Calculated properties

1. InScN2 in P-4m2: PBEsol on HSE06 bands+SOC isotropically averaged electron mobility μe at 300 K 600.0 cm² V⁻¹ s⁻¹, μe in the basal plane at 300 K 651.3 cm² V⁻¹ s⁻¹, μn (∥ c, T = 300 K) 497.5 cm² V⁻¹ s⁻¹, directionally averaged hole mobility at 300 K 44.01 cm² V⁻¹ s⁻¹, basal-plane μp at 300 K 41.01 cm² V⁻¹ s⁻¹, c-axis μp at 300 K 50.02 cm² V⁻¹ s⁻¹
2. NaCl-type calcium sulphide, -1.2% uniaxial strain parallel to [001]: PBEsol on HSE06 bands+SOC isotropically averaged electron mobility μe at 300 K 83.08 cm² V⁻¹ s⁻¹, longitudinal electron mobility (parallel to stress, 300 K) 78.30 cm² V⁻¹ s⁻¹, mean electron mobility transverse to the applied stress at 300 K 85.47 cm² V⁻¹ s⁻¹
3. antifluorite lithium sulphide in Fm-3m: PBEsol on HSE06 bands+SOC isotropically averaged electron mobility μe at 300 K 129.8 cm² V⁻¹ s⁻¹
4. B2NP in P3m1, +3.6% shear strain between [11-20] and [1-100]: PBEsol on HSE06 bands+SOC (remark: doubtful) isotropically averaged electron mobility μe at 300 K 387.0 cm² V⁻¹ s⁻¹
5. zinc-blende cadmium telluride, (110) in-plane biaxial strain of -0.5%: PBEsol on HSE06 bands+SOC isotropically averaged electron mobility μe at 300 K 1311 cm² V⁻¹ s⁻¹, 300 K electron mobility averaged within the strain plane 1306 cm² V⁻¹ s⁻¹, cross-plane electron mobility (normal to the strained plane, 300 K) 1320 cm² V⁻¹ s⁻¹, directionally averaged hole mobility at 300 K 108.5 cm² V⁻¹ s⁻¹, average μh in the strain plane at 300 K 119.8 cm² V⁻¹ s⁻¹, μh (300 K, perpendicular to the strained plane) 85.80 cm² V⁻¹ s⁻¹; vs measured: CdTe (F-43m): hole mobility = 100 cm²/(V s) (300 K, undoped); unstrained CdTe (F-43m): electron mobility = 1100 cm²/(V s) (300 K)
6. rock-salt calcium selenide: PBEsol on HSE06 bands+SOC isotropically averaged electron mobility μe at 300 K 74.46 cm² V⁻¹ s⁻¹, directionally averaged hole mobility at 300 K 44.33 cm² V⁻¹ s⁻¹
7. zinc-blende ZnSe in F-43m: PBEsol on HSE06 bands+SOC isotropically averaged electron mobility μe at 300 K 799.6 cm² V⁻¹ s⁻¹, directionally averaged hole mobility at 300 K 77.18 cm² V⁻¹ s⁻¹; vs measured: electron mobility = 540 cm²/(V s) (300 K, drift mobility, purest material), hole mobility = 28 cm²/(V s) (300 K, undoped)
8. zinc-blende ZnO, (111) in-plane biaxial strain of -1%: PBEsol on HSE06 bands+SOC isotropically averaged electron mobility μe at 300 K 301.4 cm² V⁻¹ s⁻¹, 300 K electron mobility averaged within the strain plane 293.9 cm² V⁻¹ s⁻¹, cross-plane electron mobility (normal to the strained plane, 300 K) 316.5 cm² V⁻¹ s⁻¹; vs measured: unstrained ZnO (zincite, P63mc): electron mobility = 200 cm²/(V s) (lattice mobility)